formula	symmetry	system	method	remark	result
amorphous form of InGaZnO4	-	Ga atom (bonded to 4 O; 3.12 Å from the defect) at an O vacancy holding two H (charge 0; as two H on metals; the missing O was bonded to 1 In, 1 Ga and 1 Zn; nearest metals Ga at 1.9 Å, Zn at 2.3 Å, In at 2.5 Å, Ga at 2.8 Å and Ga at 3.1 Å)	HSE06 on r2SCAN geometries	such values missed their lab check; a learned potential made the glass; includes a lasting rearrangement of the glass	gallium-71 quadrupolar coupling C_Q 17.6 MHz
an isolated pair of neutral Sc and Tl atoms	-	lowest electronic state found, spin-unrestricted	scalar-relativistic MP2	unlike r2SCAN's	number of spin-up minus spin-down electrons with the atoms 1.2 Å apart 2; number of spin-up minus spin-down electrons with the atoms 1.5 Å apart 2; number of spin-up minus spin-down electrons with the atoms 1.6 Å apart 2
a-InZnO (In:Zn = 1:3)	-	Zn atom (neighbours O at 1.92, 1.94 and 2.09 Å; H at 1.76 Å; nearest metal Zn at 2.95 Å; 1.76 Å from the defect) at an O vacancy holding two H (charge +2; as one H on metal and a hydroxyl; the missing O was bonded to 3 In and 1 Zn; nearest metals Zn at 2.1 Å, In at 2.1 Å, In at 2.2 Å, In at 2.7 Å and Zn at 2.8 Å)	DFT (r2SCAN)	such values missed their lab check; a learned potential made the glass	nuclear quadrupole coupling constant C_Q of ⁶⁷Zn 24.4 MHz; EFG asymmetry parameter η 0.74
gas-phase reaction Hf(N(CH3)2)4 + SiH(NH2)3 → HfH(N(CH3)2)3 + Si(NH2)3(N(CH3)2)	-	second reactant: a molecular model of a hydride on nitride; surface modeled: silicon nitride	collision-limit rate theory on PW6B95-D3(BJ)//ωB97X-D3(BJ)	not checked against measurements; no saddle was found, and the real rate may be far lower	log10 k_∞ at 100 °C (upper limit, k_∞ in cm³ molecule⁻¹ s⁻¹) -13.8; log10 k_∞ at 200 °C (upper limit, k_∞ in cm³ molecule⁻¹ s⁻¹) -12.9; log10 k_∞ at 300 °C (upper limit, k_∞ in cm³ molecule⁻¹ s⁻¹) -12.3; log10 k_∞ at 400 °C (upper limit, k_∞ in cm³ molecule⁻¹ s⁻¹) -11.9
C	Fd-3m	Sb on C's site, in its lowest form at each charge	DFT (r2SCAN)	-	trace of the relaxation volume tensor for q = +1, E_F at the VBM 17.3 Å3; Ω_rel for q = +1 with E_F at the conduction-band minimum 18.1 Å3; rate of change of the formation energy with equibiaxial tensile strain in (001), charge +1, Fermi level at the top of the valence band -867 meV/%; formation energy change per unit tensile strain under [110] uniaxial stress, q = +1, E_F at the valence band maximum -428 meV/%
cyclo[CH2CH2CH2CH2CH2]* on Si-terminated hexagonal MoSi2(10-11)	-	-	detailed balance with unit sticking on optB88-vdW//rev-vdW-DF2	the same calculation in rev-vdW-DF2 missed its lab check on binding energies	log10(k_d/s⁻¹) for desorption at 200 °C 10.6; log10(k_d/s⁻¹) for desorption at 300 °C 11.4; log10(k_d/s⁻¹) for desorption at 400 °C 12.0
cluster of 2 Ti atoms on the bare InP(110) surface	-	lowest-energy motif found, surface reactions not excluded	rev-vdW-DF2	the same calculation in r2SCAN+rVV10 missed its lab check; an atom lies within the surface; it reacts with the surface, and a lower structure may well be missing	binding energy per atom relative to isolated adatoms (positive = bound) 0.30 eV; formation energy per atom with respect to bulk metal 0.30 eV; binding energy per atom relative to free atoms (positive = bound) 5.09 eV
Cl_ad on Mo(321)	-	-	detailed balance with unit sticking on RPBE//rev-vdW-DF2	the same calculation in rev-vdW-DF2 missed its lab check on binding energies	log10(k_d/s⁻¹) for desorption at 200 °C -30.8; log10(k_d/s⁻¹) for desorption at 300 °C -22.9; log10(k_d/s⁻¹) for desorption at 400 °C -17.4
bare Ru(0001)	-	surface Ru atom (bonded to H and 9 Ru; level with the adsorbate-free surface's top heavy atom) beside reacted GaEt3 (split into C2H5Ga (on Ru) and 2 × C2H5 (on Ru)), coverage 0.99 per nm²	PBEsol ΔSCF on r2SCAN+rVV10 geometries	its lab check passed, but had no case like this; other products may be lower	E_B(Ru 3d5/2) (E_F = 0, calibrated to one experimental line) 279.77 eV; Ru 3d5/2 core-level shift with respect to the substrate line -0.22 eV
the reaction CH2NC* → CH2* + CN* on N-terminated ε-TaN(10-11)	-	-	rev-vdW-DF2	-	nitrogen-carbon distance in the activated complex (bond being broken) 2.11 Å; magnitude of the imaginary vibrational wavenumber at the saddle point, slab kept rigid 277 1/cm; net Bader charge on the adsorbate in the activated complex -1.76 e; E_ZPE(TS) − E_ZPE(IS) -0.09 eV
4H-silicon carbide	P63mc	lanthanum substituting for carbon, 4H phase, 1×10²⁰ cm⁻³ of off-center La_C(h) in the -1 charge state, without electron-phonon scattering	PBEsol (partly with r2SCAN force constants) + T-matrix and Boltzmann transport	the same calculation in r2SCAN missed its lab check on dopants that give free carriers; from a small supercell, whose images affect the defect strongly	average inverse relaxation time for phonon-defect scattering at 2 THz (mass term only) 2.4 ns⁻¹; average inverse relaxation time for phonon-defect scattering at 3 THz (mass term only) 23 ns⁻¹; average inverse relaxation time for phonon-defect scattering at 4 THz (mass term only) 260 ns⁻¹; average inverse relaxation time for phonon-defect scattering at 6 THz (mass term only) 160 ns⁻¹; average inverse relaxation time for phonon-defect scattering at 8 THz (mass term only) 67 ns⁻¹; average inverse relaxation time for phonon-defect scattering at 12 THz (mass term only) 85 ns⁻¹
free-standing (-111) slab of monoclinic (P21/c) HfO2 with 3 cation layers	-	lattice relaxed parallel to the surface, original as-cut areas, both faces bare	HSE06 on r2SCAN+rVV10 geometries	not checked against measurements; the k-mesh can miss a band edge	average bulk-based EA of the two surfaces 2.32 eV
aqueous reaction H2O + H4O6Si2 (SMILES O[Si]1(O)O[Si](O)(O)O1) → Si(OH)3(OSi(OH)3)	-	solutes in molecular (undissociated) form, 1 M in pure water, implicit solvation only	PBE0-D3(BJ)/SMD//B3LYP-D4	checked against only a few measurements	free energy of reaction ΔG_r (T = 25 °C) -73.6 kJ/mol
gaseous Cl2O⁻	-	doublet, much stretched, anion of: dichlorine monoxide	ωB97X-D3(BJ)	-	net Hirshfeld charge on the O atom -0.27 e; Hirshfeld q_min(Cl) -0.58 e; most positive stockholder (Hirshfeld) charge of any Cl atom -0.14 e; Hirshfeld N_α − N_β for the O atom 0.53; minimum Cl atomic spin population (Hirshfeld) 0.08; highest Cl Hirshfeld spin population 0.40
Si-terminated ZrSi2(021) surface with an adsorbed layer of atomic nitrogen (lattice constants c < a < b)	-	periodic surface cell of 0.92 square nanometres	r2SCAN+rVV10//rev-vdW-DF2	not checked against measurements; the surface itself rearranges; lies above a mixture of thinner and denser layers in rev-vdW-DF2	ΔE_f per adsorbate at 6.6 nm^-2 vs. N2(g), mean -1.09 eV; ΔE_f per adsorbate at 8.7 nm^-2 vs. N2(g), mean -1.07 eV; ΔE_f per adsorbate at 10.9 nm^-2 vs. N2(g), mean -1.16 eV; ΔE_f per adsorbate at 16.4 nm^-2 vs. N2(g), mean -1.18 eV
Nb	Im-3m	O migration by the interstitial mechanism, at the highest saddle for diffusion in three dimensions, O next to 4 Nb	DFT (r2SCAN)	rough, from a coarse k-mesh	Ω_rel 10.3 Å3
bare TiN(100)	-	reaction [C4H9S]* + Zr(NMe2)4 → NMe2* + [C4H9S]Zr(NMe2)3 (Zr(NMe2)4 = tetrakis(dimethylamido)zirconium) at a full inhibitor layer of butanethiol (bound by BuSH → C4H9S* + ½ H2; 5.6 per nm²), less one molecule per cell,, 1.78 nm² cell, gas at 10 Pa	transition-state theory on optB88-vdW//r2SCAN+rVV10	not checked against measurements; a higher saddle may lie on the way; from a constrained structure, not a true saddle; the reference layer relaxed to a lower form; with estimated vibrations	log10 γ (γ = reaction probability per collision) at 250 °C -36.2
GaN in the wurtzite structure with 4.17% of its cations and 4.17% of its nitrogen atoms removed to form compensating vacancies	-	Ga46N46 periodic cell, no epitaxial constraint, relaxed lattice, free of domain walls	DFT-PBEsol	-	C11 293 GPa; C12 109 GPa; C13 78 GPa; C33 310 GPa; C44 73 GPa
amorphous SiO2 with a surface Si-CH3 density of 4.1 nm⁻²	-	O atom (in O4Ru; bonded to Ru, and to C of the surface) of reacted RuO4 (turned into CH3O4Ru (with CH3 from the slab, on Si)), coverage = 0.69/nm2	PBEsol ΔSCF on r2SCAN+rVV10 geometries	its lab check passed, but had no case like this; one small patch, and a learned potential made the glass; other products may be lower; less sure, as electrons probably drifted into a level that the hole pulls down	O 1s XPS binding energy referred to the vacuum level of the surface before adsorption and calibrated to a single measured peak 537.69 eV; O 1s core-level shift with respect to the substrate line 0.39 eV
aqueous conversion of [Zn(HS)(H2O)4]⁺ (distorted trigonal bipyramidal, singlet) to [Zn(HS)(H2O)5]⁺ (octahedral, singlet)	-	balanced by liquid water; ligand, in any protonation state: sulfide	r2SCAN-D4/SMD//B3LYP-D4 with no outer waters	not checked against measurements	standard ΔG at 25 °C 8.3 kJ/mol
amorphous In-Ga oxide (In:Ga = 3:1)	-	In atom (bonded to 6 O at 2.03 to 2.33 Å), defect-free, quenched sample 1	r2SCAN with semicore states	such values missed their lab check, which had only other elements; a learned potential made the glass	C_Q(¹¹⁵In) 213 MHz
amorphous In-Ga-Zn-O (In:Ga:Zn = 1:3:6)	-	Zn atom (neighbours O at 1.92, 1.93, 2.13 and 2.18 Å; nearest metal Zn at 2.86 Å; 2.14 Å from the defect) at an O vacancy (charge +1; the missing O was bonded to 1 Ga and 3 Zn; nearest metals Ga at 1.8 Å, Zn at 1.9 Å, Zn at 2.1 Å, Zn at 2.6 Å and Ga at 3.1 Å)	LAK on r2SCAN geometries	not checked against measurements; a learned potential made the glass; the isotropic part lacks core polarization; this form is never the stable one in HSE06	⁶⁷Zn isotropic hf coupling 28.2 MHz; ⁶⁷Zn hyperfine principal value (smallest in magnitude) 26.1 MHz; ⁶⁷Zn hyperfine tensor eigenvalue of second-largest magnitude 26.5 MHz; ⁶⁷Zn hyperfine principal value (largest in magnitude) 32.2 MHz
amorphous In-Ga-Zn-O (In:Ga:Zn = 1:3:2)	-	O atom (neighbours Zn at 1.87 Å (which has 4 O), Zn at 1.97 Å (4 O), In at 2.03 Å (5 O); 3.18 Å from the defect) at an O vacancy (charge +2; the missing O was bonded to 2 In and 2 Zn; nearest metals In at 2.0 Å, In at 2.2 Å, Zn at 2.7 Å, Zn at 3.2 Å and Zn at 3.7 Å)	r2SCAN ΔSCF	not checked against measurements; a learned potential made the glass; without the cell's charged background, about 0.2 eV higher per unit of positive charge	E_B(O 1s) − ⟨E_B(O 1s, defect-free film)⟩ -0.66 eV
gas-phase reaction CoCp(CO)2 + SiH(NH2)3 → CoH(CO)2 + Si(NH2)3(cyclo[CHCHCHCHCH])	-	second reactant: a molecular model of a hydride on nitride; surface modeled: silicon nitride	ωB97X-D3(BJ)	another of the model's groups binds in the highest saddle, which may lie too low	activation entropy ΔS‡ at 298 K and 1 bar (triplet pathway, relative to isolated reactants) -176.3 J/(mol K); ΔZPE‡ relative to separated reactants (triplet path) -2.1 kJ/mol